Simulation summary

- La2LuZr4S10 (C2/m), compare: mixture: BEEF-vdW formation energy in BEEF-vdW -1.862 eV per atom, spread of the formation energy over BEEF-vdW's ensemble 0.152 eV per atom, spread of the energy above the mixture of its competing phases 14 meV per atom, share of the ensemble in which it lies below the mixture of its competing phases 2 %